zircon-type CeSiO₄ by the Bethe-Salpeter equation (on r2SCAN's bands) → Bethe-Salpeter binding energy Eb of the first singlet exciton 0.800 eV, energy offset ΔE of the lowest optically bright exciton from the lowest singlet state 0.000 meV, splitting between the lowest singlet and the first non-dark singlet 0.000 meV, total oscillator strength per unit volume of the lowest-energy bright exciton 1.35 per nm³, oscillator strength of the first bright exciton along its strongest polarization direction 2.0 per nm³, E(S1) − E(T1) 60.5 meV